First-principles data

When V_O + 2H near the interface of a-Al<sub>2</sub>O<sub>3</sub> on bixbyite In<sub>2</sub>O<sub>3</sub>(001) (depth in a-Al<sub>2</sub>O<sub>3</sub> = 5.2 Å, relative to interface 1) is calculated with DFT-r2SCAN (remark: one site in one model; shallow levels aren't counted; the passivant doesn't stay bonded at the defect; includes a wider rearrangement of the stack), the stable charge with the Fermi level at the VBM of bixbyite In2O3 is 4 e and the stable charge with the Fermi level at the CBM of bixbyite In2O3 is 2 e.